r²SCAN+rVV10 on r²SCAN geometries run on iridium (Ir) (Fm-3m), cleavage through a sheet of interstitial O in the (111) plane, 3.91 O atoms/nm² (1 per 4 primitive surface cells), charge-neutral supercell, cleaved between atomic layers 2.22 Å apart (remark: not checked against measurements) finished: change in the relaxed work of separation per O atom (its segregation energy from the crystal to the new surface, negative if it embrittles) = -4.14 eV, relative change in the relaxed work of separation (from the pure crystal's) = -44.0 %, relaxed work of separation (both faces together) = 3.30 J/m²